DFT results

## Bi14Cd8Ba11 (C2/m)
r2SCAN results
formation energy: -0.8 eV per atom